DFT results

| crystal | symmetry | case | functional | remark | result |
|---|---|---|---|---|---|
| Pd-Au compound PdAu | - | (11-20) film, ~7 Å thick ({110} of the parent cubic lattice), outermost Pd replaced by Ag | PBEsol | doubtful | near-Fermi-level density of states (DOS, window half-width ≈ 0.2 eV) 0.395 states/eV per atom |
| zirconium titanium nitride ZrTi₂N₃ | Immm | (001) face, 18.4 Å thick film | r2SCAN | - | near-Fermi-level density of states (DOS, window half-width ≈ 0.2 eV) 0.415 states/eV per atom |
| In₃Al₂NAs₄ (010) | R3m | 6.0 Å thick film | PBE+D4 | doubtful: it includes the strain energy of another functional's geometry | surface formation energy 0.75 J/m^2 |
| Ga₄TeSe₂S | P3m1 | - | PBE+D3(BJ) | - | mean atomic volume 25.0 Å3/atom |
| hafnium vanadium selenide HfVSe₄ | C2/m | - | PBE | - | near-Fermi-level density of states (DOS, window half-width ≈ 0.2 eV) 0.447 states/eV per atom; degree of spin polarisation around EF 70.51 %; maximum spin magnetic moment on a single atom 1.608 μB |
| thallium bismuth selenide TlBiSe₂ | R3̄m | (112̄0) face, 10.8 Å thick film | HSE03 | - | calculated minimum direct energy gap 0.603 eV |
| indium gallium arsenide In₂GaAs₃ | Cc | (010) face, 6.3 Å thick film | PBEsol | - | calculated Eg 0.25 eV |
| K4PtPd | R-3m | - | PET-MAD-S 1.6 (machine-learned potential) | - | Hill shear modulus 7.38 GPa; E_VRH 19.30 GPa; C11 26.33 GPa; C12 11.76 GPa; C13 12.54 GPa; C33 24.28 GPa |
| zirconium titanium silicide ZrTiSi₂ | Pmc2₁ | (010) face, 10.2 Å thick film | SevenNet-0 (machine-learned potential) | - | surface formation energy 2.04 J/m^2 |
| gallium aluminum oxide GaAlO₃ | P1 | neutral gallium vacancy (V_Ga) (6-fold site), supercell of 30 atoms | LDA | - | total magnetization of the cell 3 μB; maximum spin magnetic moment on a single atom 0.463 μB |
| Al-Co compound Al₃Co | Pm3̄m | (111) face, 4.3 Å thick film | PBE | doubtful: it includes the strain energy of another functional's geometry | surface formation energy 0.87 J/m^2 |
| V₂AlC MAX phase (101̄0) | - | 7.6 Å thick film | LDA | - | vacuum work function 4.18 eV |
| W2SeTe3 | Pm | neutral Se vacancy (site 1 of 2), 24-atom cell, from the pure elements | PET-OMat-S (machine-learned potential) | doubtful: it includes the strain energy of another functional's geometry | formation energy 2.72 eV |
| MgZn₄SSe₄ | Cm | iodine at the selenium position (I_Se) (site 3 of 4), 1 out of 12 | SevenNet-0 (machine-learned potential) | - | substitutional energy 0.63 eV |
| hafnium titanium sulfide HfTiS₄ | P2/m | sheet, 1 layer thick | HSEsol | - | ionization energy 6.54 eV |
| GeSiO₄ | P2₁ | - | r2SCAN | - | mean atomic volume 15.4 Å3/atom |
| ZrGeTe₄ | Cmc2₁ | neutral tellurium vacancy (V_Te) (site 1 of 4), relative to the pure elements, supercell of 36 atoms | MACE-MPA-0 (machine-learned potential) | - | formation energy 0.74 eV |
| Y2Sc4AlInN8 | P-1 | - | MACE-MPA-0 (machine-learned potential) | - | transverse elastic wave velocity in the polycrystal 4.740 km s⁻¹; ΘD (elastic) 679.7 K |
| Ag-Cu-Al compound AgCuAl₂ | P2/m | germanium at the aluminum position (Ge_Al) (next to 2 Ag, 6 Al and 4 Cu), 12.5% Ge-doped, at a (001) biaxial strain of +2.4% (ordered structure's axes) | PBEsol | - | near-Fermi-level density of states (DOS, window half-width ≈ 0.4 eV) 0.345 states/eV per atom |
| tantalum tungsten molybdenum nitride TaW₂MoN₄ | P3m1 | (112̄0) face, 4.3 Å thick film | PBE | - | vacuum work function 4.00 eV |
| wakefieldite (YVO₄) | - | (100) face, 10.7 Å thick film | PET-MAD-S 1.6 (machine-learned potential) | - | surface formation energy 0.64 J/m^2 |
| SiGe | Ama2 | (100) surface, 9.8 Å film, hydrogen-capped | r2SCAN | - | ionization energy 4.64 eV |
| SrGaSnH | P3m1 | Bi substituting for Sn, 1 in 9 | PBE+D3 | doubtful | total magnetization of the cell 0.144 μB; maximum spin magnetic moment on a single atom 0.016 μB |
| Mg2Cd2Se3Te | P3m1 | (11-20) surface, 8.8 Å film | RPBE | - | conduction band minimum below the vacuum level 3.65 eV |